{"compound": "InGaZnO4 (amorphous, quench rate = 3 K/ps)", "system": "O atom (bonded to 1 Ga and 2 Zn at 1.79 to 2.02 Å), pristine, quenched model 7", "method": "LAK on r2SCAN geometries", "remark": "such values missed their lab check; a learned potential made the glass", "quadrupole coupling C_Q of ¹⁷O [MHz]": 4.36}
{"compound": "α-quartz SiO2", "space_group": "P3221", "system": "As on Si's site next to N on O's site, charge 0, atom: O with 1 Si at 1.64 Å and 1 As at 1.72 Å, 1.7 Å from the defect", "method": "DFT (r2SCAN)", "Bader charge of O (ground state) [e]": -1.37, "change in the Bader charge of O (from the perfect crystal) [e]": 0.25}
{"compound": "bare monoclinic HfO2(-111)", "system": "N atom (in H6NSi2; bonded to 2 Si, and to Hf of the surface) of reacted trisilylamine (split into SiH3 (on O) and H6NSi2 (on Hf)), coverage 0.76 per nm²", "method": "r2SCAN on r2SCAN+rVV10 geometries", "remark": "other products may be lower", "Bader charge of N (ground state) [e]": -2.15, "Bader charge of N (with the core hole, counting its charge) [e]": -1.64, "adsorbate's gain of Bader electrons with the core hole (which overstates the charge transfer)": 0.25}
{"compound": "Ru (0001), bare", "system": "AlCl3 adsorbed on a full inhibitor layer of (dimethylamino)trimethylsilane (bound by SiMe3(NMe2) → SiC5H14N* + ½ H2; 1.9 per nm²), at a gas pressure of 10 Pa, in a 1.57 nm² simulation cell", "method": "transition-state theory on r2SCAN+rVV10", "remark": "not checked against measurements; the inhibitors move aside, over an unknown barrier; with estimated vibrations", "log10 of the equilibrium fractional coverage by the intact molecule, ignoring reactions (250 °C)": -0.1}
{"compound": "isolated Au atom adsorbed on the clean α-Al2O3(0001) surface", "method": "r2SCAN+rVV10", "remark": "this method missed its lab check on metal adatoms", "adsorption energy from the free atom (negative if bound) [eV]": -1.225}